DFT results

Li$_3$PSe$_4$ in Pmn2$_1$, at p = 1.5 GPa; GW (G0W0@HSE06); calculated smallest direct gap: 3.775 eV
zinc-blende InN, -1.2% biaxial strain parallel to (001); GFN1-xTB (tight binding); E$_{strain}$: 1.663 meV per atom; mean biaxial stress (tension positive): -1.282 GPa
Cs$_2$Li$_4$PSb in Pmm2; HSE06 hybrid DFT; calculated band-gap energy: 1.24 eV
C15b MgYNi$_4$; r2SCAN meta-GGA; density of states within about 0.2 eV of the Fermi energy: 0.764 states/eV per atom
Ba$_2$Ag$_6$SnPb in Amm2; optB88-vdW; density of states within about 0.4 eV of the Fermi energy: 0.456 states/eV per atom
Ba$_2$NF in R$\bar{3}$m, +2.4% biaxial strain parallel to (0001); DFT (PBEsol); softest optical mode frequency at q = 0 (negative if unstable): -42.06 cm-1
RbLi2YCl6 in R-3; r2SCAN meta-GGA; cell length a: 6.564 angstrom; c-axis length: 23.58 angstrom; density: 2.270 g cm⁻³; mean nearest-neighbour distance: 2.629 angstrom; minimum first-shell distance around Rb: 3.310 angstrom; maximum distance from Rb to its first-shell neighbors: 3.310 angstrom
ScZrIr$_2$ in Fm$\bar{3}$m; DFT (PBEsol); V/N: 16.9 Å^3/atom
RbKCd$_2$As$_2$ in P4mm; r2SCAN meta-GGA; V/N: 28.7 Å^3/atom
In$_4$P$_2$NSb in P3m1; HSE06 hybrid DFT; softest optical mode frequency at q = 0 (negative if unstable): 32.23 cm-1
ZrTiGe$_2$Te$_2$ in P4mm; HSE06 hybrid DFT; bulk elastic modulus: 100 GPa
Mg2Cu6C in Fm-3m; DFT (PBEsol) (remark: doubtful); density of states within about 0.2 eV of the Fermi energy: 0.335 states/eV per atom